{"compound": "ZrTiO4", "space_group": "Cmmm", "system": "+1% biaxial strain in the (001) plane", "method": "rigid-ion Morse (force field)", "E_strain [meV per atom]": 3.295, "⟨σ_∥⟩ (tension positive) [GPa]": 4.486}
{"compound": "CrAlB3", "space_group": "Cm", "system": "-3% biaxial strain in the (001) plane, other dimensions held", "method": "MACE-MPA-0 (machine-learned potential)", "E_strain [meV per atom]": 31.28, "⟨σ_∥⟩ (tension positive) [GPa]": -20.24}
{"compound": "alpha-Ga₂O₃", "system": "ε_biax = -2.4% in the (0001) plane", "method": "GFN1-xTB (tight binding)", "E_strain [meV per atom]": 11.72, "⟨σ_∥⟩ (tension positive) [GPa]": -7.719}
{"compound": "ScInGa₂O₆", "space_group": "R3", "system": "+1.5% biaxial strain parallel to (0001), zero out-of-plane strain", "method": "PET-MAD-S 1.6 (machine-learned potential)", "E_strain [meV per atom]": 7.256, "⟨σ_∥⟩ (tension positive) [GPa]": 7.000}
{"compound": "TaVN2", "space_group": "P-6", "system": "+1.5% uniaxial strain along [1-100]", "method": "SevenNet-0 (machine-learned potential)", "E_strain [meV per atom]": 0.322, "uniaxial stress σ (positive in tension) [GPa]": 0.515}
{"compound": "GeC", "space_group": "Cm", "system": "-1.2% uniaxial strain parallel to [010]", "method": "PET-OMAD-S (machine-learned potential)", "E_strain [meV per atom]": 1.518, "uniaxial stress σ (positive in tension) [GPa]": -3.462}
{"compound": "ordered In₀.₅Ga₀.₅P₀.₅As₀.₅", "space_group": "P3m1", "system": "+5.4% [11̄00]/[112̄0] shear strain", "method": "LDA", "E_strain [meV per atom]": 7.530, "shear stress component [GPa]": 1.928}
{"compound": "ordered TiGe₀.₂₅Si₁.₇₅", "space_group": "C2", "system": "+2% uniaxial strain parallel to [001]", "method": "PBEsol", "E_strain [meV per atom]": 4.748, "uniaxial stress σ (positive in tension) [GPa]": 5.532}
{"compound": "Rb2AgSbCl6", "space_group": "Fm-3m", "system": "+1.2% biaxial strain in the (111) plane", "method": "PET-MAD-S 1.6 (machine-learned potential)", "E_strain [meV per atom]": 0.874, "⟨σ_∥⟩ (tension positive) [GPa]": 0.386}
{"compound": "ordered GaP₀.₇₅As₀.₂₅", "space_group": "Amm2", "system": "+0.75% uniaxial strain parallel to [100]", "method": "PBEsol", "E_strain [meV per atom]": 0.472, "uniaxial stress σ (positive in tension) [GPa]": 0.969}
{"compound": "ordered Ba₀.₅Sr₀.₅TiO₃", "space_group": "P4/mmm", "system": "+1.5% strain along the [001] axis, no transverse cell relaxation", "method": "PET-OMAD-S (machine-learned potential)", "E_strain [meV per atom]": 2.528, "uniaxial stress σ (positive in tension) [GPa]": 4.336}
{"compound": "LaYAl₂O₆", "space_group": "R32", "system": "+1.5% biaxial strain parallel to (101̄0), zero out-of-plane strain", "method": "PBE", "remark": "doubtful: the cells may differ in a second way, such as a distortion that only some of them made, so their differences needn't come from the stated change", "E_strain [meV per atom]": 4.892, "⟨σ_∥⟩ (tension positive) [GPa]": 5.716}
{"compound": "pre-perovskite PbTiO3", "space_group": "I4/m", "system": "+1.5% biaxial strain in the (001) plane", "method": "PBE", "E_strain [meV per atom]": 1.613, "⟨σ_∥⟩ (tension positive) [GPa]": 1.099}
{"compound": "alpha-cristobalite SiO₂", "space_group": "P4₃2₁2", "system": "-2% uniaxial strain parallel to [110]", "method": "PBEsol", "E_strain [meV per atom]": 0.815, "uniaxial stress σ (positive in tension) [GPa]": -1.030}
{"compound": "Ga₂AlPAs₂", "space_group": "P3m1", "system": "+2.4% uniaxial strain parallel to [0001]", "method": "GFN1-xTB (tight binding)", "E_strain [meV per atom]": 3.888, "uniaxial stress σ (positive in tension) [GPa]": 2.323}
{"compound": "Ba2YTaO6", "space_group": "Fm-3m", "system": "-2% uniaxial strain along [110]", "method": "PBE", "E_strain [meV per atom]": 3.799, "uniaxial stress σ (positive in tension) [GPa]": -3.834}